{"compound": "trigonal Mg2SbCl", "space_group": "P3m1", "method": "PBEsol", "remark": "doubtful", "hole mass (harmonic mean over directions) [m_e]": 0.247}
{"compound": "InGaSnO5", "space_group": "P2/m", "system": "-4.5% biaxial strain in the (001) plane", "method": "PBE", "volume [Å³/atom]": 12.8}